Compound	Symmetry	System	Method	Result
Mg2CdZnTe4	Cm	-1.5% uniaxial strain along [001]	MACE-MPA-0 (machine-learned potential)	E_strained − E_unstrained 0.903 meV per atom; tension-positive uniaxial stress -0.567 GPa
Cu2Al9	P21/c	+4.5% shear strain between [010] and [100]	PET-OMat-S (machine-learned potential)	E_strained − E_unstrained 2.957 meV per atom; shear component of the stress tensor 1.298 GPa
triclinic niobium vanadium oxide (Nb3VO10)	P1	-0.8% isotropic strain within the (001) plane	PBEsol	E_strained − E_unstrained 1.146 meV per atom; half-trace of the in-plane stress tensor (compression negative) -1.733 GPa
güggenite (MgCu2O3)	-	uniaxially strained by -1% along [100]	optPBE-vdW	E_strained − E_unstrained 0.887 meV per atom; tension-positive uniaxial stress -2.502 GPa